First-principles data

Q: What does r2SCAN meta-GGA give for a N interstitial (N_i) in α-quartz silica (charge -1, C1 symmetry)?
A: The nitrogen–oxygen bond distance in the defect center is 1.456 angstrom and the net μ_spin is 0 μ_B.

Task: estimate the HSE06 at r2SCAN's lattice result for a N–Ca defect pair (N_O–Ca_Hf) in monoclinic hafnium oxide (charge +1, at a 3-fold site of O, C1 symmetry).
Answer: nitrogen–oxygen bond distance in the defect center 1.250 angstrom